With GGA-PBEsol, we obtain for C_N (site 5 of 6) in ordered In0.5Al0.5N in P3m1, No. 156 (16.7% C-doped) a lattice parameter along the a axis of 3.301 Å, a length of lattice vector c of 16.65 Å, an avg. dopant–NN distance (4 neighbors) of 2.125 Å and a relative change in volume per atom of 1.312 %.